Calculated properties

1. Nb (niobium metal) in Fddd, under 3 GPa pressure: MEAM (force field) (remark: doubtful: it relaxed to a cell whose proportions differ from the given one's by over 8%) minimum optical phonon frequency ω_min at the Γ point (imaginary modes negative) 77.04 cm⁻¹
2. ordered Hg0.75Zn0.25Se0.75Te0.25 in R3m: Stillinger-Weber (force field) bulk modulus B_0 54 GPa
3. PtNiCu2 in P4/mmm: HSE06 hybrid DFT mean atomic volume 12.4 Å^3/atom
4. gallium aluminum nitride (GaAl2N3) in P6_3mc, biaxially strained by -1% in the (0001) plane: r2SCAN meta-GGA strain component in the direction normal to (0001) 0.509 %
5. Sc2Se3 (scandium sesquiselenide) in Immm, +1% [010] uniaxial strain, lateral dimensions fixed: DFT-LDA strain energy per atom 1.224 meV/atom, uniaxial tensile stress (negative in compression) 1.673 GPa
6. scheelite strontium tungsten oxide in I4_1/a, -0.8% axial strain in the [110] direction: PET-MAD-S 1.6 (machine-learned potential) strain energy per atom 0.306 meV/atom, uniaxial tensile stress (negative in compression) -0.833 GPa
7. intermetallic V2Al in Cmcm, under 9 GPa pressure: HSE06 hybrid DFT N(E) within ~0.2 eV of E_F 0.533 states/eV per atom
8. calcium magnesium telluride (CaMgTe2) in P-4m2: evGW0@r2SCAN computed bandgap energy 4.00 eV
9. intermetallic TiNbNi in I4mm: DFT-LDA N(E) within ~0.2 eV of E_F 0.858 states/eV per atom, Fermi velocity averaged over the Fermi surface 3.141 10⁵ m/s
10. lithium zinc scandium selenide (LiZn2ScSe4) in I-42m: r2SCAN meta-GGA static dielectric constant κ 8.9
11. W3VCN in Imm2: DFT-LDA (remark: doubtful: it includes the strain energy of another functional's geometry) formation energy from the elements -0.38 eV per atom
12. WZrSiGe in Pmm2: PET-OMAD-S (machine-learned potential) bulk modulus B_0 158 GPa
13. ZnMoO4 (zinc molybdenum oxide) in I4_1/a: r2SCAN+rVV10 (remark: doubtful: two programs disagree under rVV10) c 11.42 Å
14. lithium copper titanium telluride (LiCu3TiTe4) in P-43m: WC minimum optical phonon frequency ω_min at the Γ point (imaginary modes negative) 54.70 cm⁻¹
15. lithium ruthenium chloride (LiRuCl6) in R-3: M11 (remark: not the ground state) net magnetization 0.38 μB per atom
16. HfZr2Se3Te3 in Cm: r2SCAN+rVV10 mean atomic volume 28.6 Å^3/atom
17. In7N2P4As in R3m: HSE06 hybrid DFT mean atomic volume 23.0 Å^3/atom
18. Si3C in C2/m, biaxially strained by -1.5% in the (001) plane: HSE06 hybrid DFT N(E) within ~0.2 eV of E_F 0.128 states/eV per atom, strain energy per atom 4.324 meV/atom, average of the two in-plane principal stresses (tension taken as positive) -3.032 GPa
19. intermetallic AgCu7 in P4/mmm: DFT (PBEsol) N(E) within ~0.2 eV of E_F 0.295 states/eV per atom, isotropic shear modulus μ (Hill approximation) 55.41 GPa, Young's modulus (Voigt–Reuss–Hill average) 148.9 GPa, elastic modulus C11 244.2 GPa, elastic modulus C12 93.49 GPa, elastic modulus C13 143.1 GPa
20. ordered In0.75Ga0.25N in P-43m: r2SCAN meta-GGA theoretical density 6.756 g/cm^3, avg. NN distance r_NN 2.044 Å, a 4.871 Å, mean distance d_avg of the 4 nearest atoms from the Ga site 1.977 Å
21. CuZrP2 in P4/nmm: r2SCAN meta-GGA formation energy from the elements -0.85 eV per atom
22. iridium germanide (Ir3Ge) in I4/mcm: DFT (PBEsol) elastic modulus C33 499.2 GPa, elastic modulus C44 112.6 GPa, max. Γ phonon freq. (computed cell) 292.3 cm⁻¹, Voigt-Reuss-Hill Poisson ratio ν_VRH 0.324, longitudinal wave velocity of the polycrystalline aggregate 5.005 km s⁻¹, transverse sound velocity v_t of the polycrystalline aggregate 2.554 km s⁻¹
23. LiAgZnGeTe4 in I-4: r2SCAN meta-GGA hole conductivity effective mass (directional harmonic mean) 0.251 m_e, max. Γ phonon freq. (computed cell) 342.6 cm⁻¹, E_mix (ref. Li2ZnGeTe4 and Ag2ZnGeTe4, both I-42m) -1.950 meV/atom
24. InGa5N5As in P3m1: r2SCAN meta-GGA mean atomic volume 13.6 Å^3/atom
25. GaB2As3 in Imm2: rVV10 mean atomic volume 17.1 Å^3/atom
26. Hf2Ge in I4/mcm: HSE06 hybrid DFT N(E) within ~0.2 eV of E_F 0.343 states/eV per atom
27. Al4Ga in I4/m: MACE-MPA-0 (machine-learned potential) bulk modulus B_0 77 GPa
28. intermetallic WMnMoAl in F-43m, at the lattice parameters of WMnFeAl: HSE06 hybrid DFT computed bandgap energy 0.00 eV
29. MgSbO2F in P21/m: r2SCANh computed smallest direct gap 4.891 eV
30. CuCd2GaTe4 in I-4: DFT (PBEsol) mean atomic volume 30.2 Å^3/atom
31. BeZn2STeSe in C2: RS-DDH computed smallest direct gap 2.713 eV
32. vanadium iridium carbide (V2IrC) in R3m, +1% [11-20] uniaxial strain, lateral dimensions fixed: r2SCAN meta-GGA computed bandgap energy 0.00 eV